Calculated properties

According to r2SCAN meta-GGA, TaRh$_2$ [Pnma] has an E$_f$ of -0.61 eV atom⁻¹.
Experiment gives NaO4Cl (orthorhombic, Cmcm) a formation enthalpy of -92.18 kcal/mol (298 K). At the DFT (PBEsol) level, NaO$_4$Cl [P4$_2$/nmc] shows an E$_f$ of -0.63 eV atom⁻¹.
At the DFT (PBEsol) level, NbFeNi [Pma2] shows an E$_f$ of -0.20 eV atom⁻¹.
At the PET-OMAD-S (machine-learned potential) level, ordered In$_{0.375}$Ga$_{0.5}$Al$_{0.125}$P [Pm] shows an E$_f$ of -0.32 eV atom⁻¹.